DFT results

crystal & case & functional & remark & E$_{ads}$ before reaction (negative = bound) [eV] & E(product) − E(separated reactants) [eV] & reaction energy (from the separated reactants to the product, at the best site found) [eV] \\
\hline
non-crystalline InGaZnO$_{4}$ with an adsorbate-free surface & reaction NH3 → NH2* + H* (dissociative adsorption), cell area 1.16 nm² & HSE06-D3(BJ)//r2SCAN+rVV10 & not checked against measurements; one patch of a glass that a learned potential made & -1.60 & -1.40 & -1.60 \\